Simulation summary

Within PBEsol+D3(BJ), alpha-O (C2/m) (at 4.5 GPa) is found to have a net spin moment of 1.00 μB/atom.